Computed values

A (010)-oriented surface of PtHfSi2 in No. 31 (11.5 Å thick layer) was studied in MACE-MPA-0 (machine-learned potential), where its surface formation energy equals 1.7 J/m².

Within DFT-LDA, a (111)-oriented surface of L12 Cu3Au in No. 221 (8.6 Å thick layer) is found to have a surface formation energy of 1.9 J/m².

Within GGA-PBEsol, a (11-20)-oriented surface of zinc zirconate in No. 161 (5.3 Å thick layer) is found to have a surface formation energy of 1.3 J/m².

Within GGA-PBE, a (001)-oriented surface of C54 titanium disilicide (4.3 Å thick layer) is found to have a surface formation energy of 1.8 J/m².

Within vdW-DF2, the (11-20) surface of VTiCN in R3m (7.3 Å film) (remark: doubtful: it includes the strain energy of another functional's geometry) is found to have a surface formation energy of 2.5 J/m².

A (010)-oriented surface of FeCo in No. 65 (15.9 Å thick layer) was studied in GGA-PBEsol, where its surface formation energy equals 2.6 J/m².

Within GGA-PBEsol, a (001)-oriented surface of indium in No. 64 (5.1 Å thick layer) is found to have a surface formation energy of 0.5 J/m². Measurements on In (I4/mmm) find a mean surface energy of 0.63 J/m² (generally measured just below the melting point).

Within rev-vdW-DF2, a (010)-oriented surface of NbTaHfC3 in No. 44 (6.7 Å thick layer) (remark: doubtful: it includes the strain energy of another functional's geometry) is found to have a surface formation energy of 1.9 J/m².